| Crystal | Space group | Case | Theory | Result |
|---|---|---|---|---|
| Sc3AlIn2F14 | Imm2 | - | GGA-PBEsol | median photon energy of the optical transitions 8.198 eV; directional harmonic mean hole mass ⟨1/m_h*⟩⁻¹ 2.823 m_0 |
| 2H-tungsten ditelluride | - | - | HLE17 | median photon energy of the optical transitions 3.185 eV |
| strontium metatantalate (SrTa₂O₆) | P4/mmm, #123 | -1% biaxial strain in the (001) plane | HSE06+BSE | median photon energy of the optical transitions 6.713 eV |
| Ga₃AlSe₃S | P3m1, #156 | at 1.5 GPa | r2SCAN+D3(BJ) | median photon energy of the optical transitions 5.515 eV |
| Li2AgF3 | P-3m1 | at 4.5 GPa | EV93 | median photon energy of the optical transitions 9.850 eV |
| HgSiS | P3m1 | - | HSE06+BSE | median photon energy of the optical transitions 2.091 eV |
| Sc₂In₂P₃F₃ | C2, #5 | - | GW (G0W0@r2SCAN) | median photon energy of the optical transitions 4.497 eV |
| Na2AgAsSeS3 | Cm | - | GGA-PBEsol | median photon energy of the optical transitions 4.135 eV |
| SiSe2 | Ibam | at 2 GPa | TASK | median photon energy of the optical transitions 7.684 eV |
| magnesium gallium tin nitride MgGa₂SnN₄ | Fmm2, #42 | - | r²SCAN | median photon energy of the optical transitions 7.096 eV |
| titanium dioxide (TiO₂) | Ama2, #40 | on the lattice of GeO2 | HSE06+BSE | median photon energy of the optical transitions 6.535 eV |
| Sb₂STe₂ | P2/m, #10 | -1% uniaxial strain along [010] | r2SCAN+D3(BJ) | median photon energy of the optical transitions 1.858 eV; strain energy 0.601 meV atom⁻¹; uniaxial stress (+ tensile, − compressive) -0.644 GPa |